First-principles data

Within r2SCAN meta-GGA, Ti2Zr4C3Sb3 (C2/c, #15) is found to have an avg. Bader vol. (Zr) of 13.6 Å^3, an avg. Bader vol. (Ti) of 10.2 Å^3, an avg. Bader vol. (C) of 15.1 Å^3 and an avg. Bader vol. (Sb) of 28.0 Å^3.